DFT results

At the ωB97X-D3(BJ) level, gaseous iPr (name: isopropyl radical) shows a Hirshfeld group charge of each CH₃ of 0.01 e, a q_Hirshfeld(CH group) of -0.03 e, a Hirshfeld spin population per CH₃ group of 0.13 and a sum of Hirshfeld atomic spin populations over the CH group of 0.73.

At the ωB97X-D3(BJ) level, gaseous IMe⁺ (doublet, cation of: 1,3-dimethylimidazol-2-ylidene) shows a Hirshfeld group charge of each CH₃ of 0.26 e, a Hirshfeld charge per N atom of 0.00 e, a Hirshfeld group charge of each CH of 0.14 e, a Hirshfeld partial charge on the carbon bearing no hydrogen of 0.20 e, a Hirshfeld spin population per CH₃ group of 0.01 and a Hirshfeld ρ_s per N atom of 0.05.

According to ωB97X-D3(BJ), gaseous NMe2⁻ (singlet, anion of: dimethylaminyl radical) has a Hirshfeld group charge of each CH₃ of -0.24 e and a q_Hirshfeld(N) of -0.51 e.

According to ωB97X-D3(BJ), gaseous HNsBu2 (name: di-sec-butylamine) has a Hirshfeld group charge of each CH₃ of -0.01 e, a Hirshfeld group charge of each CH₂ of 0.00 e, a lowest CH Hirshfeld group charge of 0.03 e, a most positive Hirshfeld charge on a single CH group of 0.05 e and a q_Hirshfeld(NH group) of -0.09 e.